Simulation summary

| Formula | Space group | System | Theory | Surface formation energy [J/m2] |
|---|---|---|---|---|
| monoclinic Sr2Pd2Zn3 | C2/m | (0 1 0) facet, 10.3 Å thick film | r²SCAN | 0.9 |